Computed values

NbSi₂ (niobium disilicide) (P6₂22), C–vacancy defect pair (Cᵢ–V(Nb)), in a hole beside the vacant site / r²SCAN (remark: not checked against measurements) / formation energy relative to that of C's most stable site (extreme Nb-rich limit, where a native defect costs no energy): 4.30 eV / formation energy relative to that of C's most stable site (extreme Si-rich limit, where a native defect costs no energy): 0.00 eV / formation energy relative to that of C's most stable site (chemical potentials midway between their two extremes): 1.41 eV